{"formula": "Ta2NbAsB2", "sg": "Amm2", "xc": "PBEsol", "cell volume per atom [Å³/atom]": 14}
{"formula": "PdTeSe", "sg": "P2_1/c", "case": "+1.6% axial strain along [010] at fixed cross-section", "xc": "v2-sregTM", "electronic density of states near the Fermi level (within about 0.4 eV) [states/eV per atom]": 0.540}
{"formula": "HfPSe", "sg": "Immm", "xc": "PBEsol", "min. optical phonon freq. at Γ (imag. as negative) [cm⁻¹]": 96.95}
{"formula": "Cs3HF2", "sg": "P-3m1", "xc": "LDA", "formation energy [eV/atom]": -2.0}
{"formula": "La2PtGa3", "sg": "Imm2", "xc": "HSE06", "formation energy [eV/atom]": -1.0}
{"formula": "K2InGaH4", "sg": "Amm2", "xc": "r2SCAN", "min. optical phonon freq. at Γ (imag. as negative) [cm⁻¹]": 74.41}
{"formula": "VMo", "sg": "Pm-3m", "case": "superlattice with 1/1 periodicity", "xc": "PBEsol", "electronic MFP λ_e (T = 300 K) [nm]": 12.30}
{"formula": "NbRh2Hg", "sg": "I4/mmm", "case": "under biaxial strain of +2% in the (001) plane", "xc": "HSE06", "cell volume per atom [Å³/atom]": 16}
{"formula": "HfNbV2C4", "sg": "Pmm2", "xc": "r2SCAN+SOC", "cell volume per atom [Å³/atom]": 10}
{"formula": "8H-ZnS", "sg": "P63mc", "xc": "r2SCAN", "unit-cell parameter a [Å]": 3.810, "unit-cell edge length c [Å]": 24.91, "density [g/cm^3]": 4.134, "average distance from each atom to its closest neighbor [Å]": 2.333, "distance from zinc to the closest atom in its first coordination shell [Å]": 2.333, "first-shell Zn bond distance (max.) [Å]": 2.338, "measured": "a = 3.82, c = 24.96 Å (8H); ZnS (phase not stated): density 4.1 g/cm³ (Ag-activated, small amount)"}
{"formula": "YSc3", "sg": "P6_3/mmc", "xc": "optB88-vdW", "electronic density of states near the Fermi level (within about 0.2 eV) [states/eV per atom]": 1.998}
{"formula": "Pb6SSe5", "sg": "C2/m", "case": "under biaxial strain of -0.5% in the (100) plane", "xc": "PBEsol", "remark": "doubtful: the gap is so narrow that the bands may be crossed or inverted", "computed band gap [eV]": 0.1}